DFT results

* regular Si-Si bond near the SiO2/Si(001) interface (model 3), d = 1.5 Å into Si from interface 1, site coordinated by 1 O and 3 Si atoms: HISS (remark: one site in one model; shallow levels aren't counted) stable charge across the gap of Si 0.00 e